AM05 predicts that the (001) surface of NaTl (Fd-3m) (5.6 Å film) (remark: doubtful: it includes the strain energy of another functional's geometry) has a surface energy σ of 0.4 J/m^2.
SevenNet-0 (machine-learned potential) gives a CoCuGeSi(010) slab (Pmn2$_1$) (16.9 Å thick film) a surface energy σ of 1.2 J/m^2.
SevenNet-l3i5 (machine-learned potential) predicts that a KLaTi$_2$O$_6$(100) slab (I-42m) (8.3 Å thick film) has a surface energy σ of 0.8 J/m^2.
DFT (LDA) gives the (010) surface of TiCoNi2Si2 (Pmc21) (13.7 Å film) a surface energy σ of 2.6 J/m^2.
CHGNet 0.3.0 (machine-learned potential) predicts that a silver(II,III) oxide(010) slab (P2$_1$/c) (4.6 Å thick film) has a surface energy σ of 0.6 J/m^2.
PET-OMat-S (machine-learned potential) gives the (110) surface of NiCu3 (Pmmm) (8.3 Å film) a surface energy σ of 1.6 J/m^2.
DFT (PBEsol) predicts that a gamma-molybdenum monocarbide(11-20) slab (P-6m2) (7.2 Å thick film) has a surface energy σ of 3.8 J/m^2.
optB88-vdW predicts that a NiAl$_2$(010) slab (P2$_1$/m) (7.0 Å thick film) (remark: doubtful: it includes the strain energy of another functional's geometry) has a surface energy σ of 1.2 J/m^2.